Simulation summary

[r2SCAN+rVV10] α-cristobalite SiO₂(101) slab with single (Q3) silanols at a coverage of 4.9 nm⁻², Hf atom (in C8H21HfN2O2; bonded to O and 2 N, and to 2 O of the surface) of the adsorbed product of the step O-Hf(NEtMe)3* + glycol → O-Hf(NEtMe)2(OCH2CH2OH)* + HNEtMe (earlier: Hf(NEtMe)4 binds at O-H and loses NEtMe as HNEtMe), coverage 0.61 per nm² (remark: the product may have lower forms): bond length Hf-O = 1.94 Å, shortest bond length Hf-N = 2.01 Å, longest bond length Hf-N = 2.11 Å, shortest bond length Hf-O (to the surface) = 2.00 Å, longest bond length Hf-O (to the surface) = 2.43 Å, height above the adsorbate-free surface's top heavy atom = 1.4 Å